Computed values

| Compound | Case | Functional | Remark | Result |
|---|---|---|---|---|
| a-InGaZnO4 at a low density of 5.53 g/cm³ | O atom (bonded to 4 In; 3.25 Å from the defect) at an O vacancy (charge 0; the missing O was bonded to 2 In and 2 Zn; nearest metals In at 1.6 Å, In at 1.9 Å, Zn at 2.4 Å, Zn at 3.1 Å and Ga at 3.6 Å) | r2SCAN | not checked against measurements; a learned potential made the glass; with the core hole its sign may differ | initial-state O 1s binding energy relative to the average for oxygen in the defect-free film -0.52 eV; O 1s binding energy shift in the initial-state approximation, relative to the same atom without the defect -0.09 eV |
| an isolated pair of neutral He and Ba atoms | lowest electronic state found, relative to the separate atoms | scalar-relativistic ωB97M-V | not checked against measurements | pair potential V(r) at r = 0.1 Å 7460.4 eV; pair potential V(r) at r = 0.125 Å 5173.2 eV; pair potential V(r) at r = 0.15 Å 3794.6 eV; pair potential V(r) at r = 0.2 Å 2260.8 eV; pair potential V(r) at r = 0.25 Å 1442.2 eV; pair potential V(r) at r = 0.3 Å 963.1 eV |